First-principles data

W diffusion in bulk Cu / RPBE (remark: the same calculation in r2SCAN missed its lab check) / energy difference between substitutional W and the most stable state of W there: 0.00 eV / energy difference between the substitutional W–vacancy pair on Cu sites and the most stable state of W there: 0.97 eV